{"formula": "Ge3C", "sg": "Imm2", "xc": "GGA-PBEsol", "bulk modulus [GPa]": 102}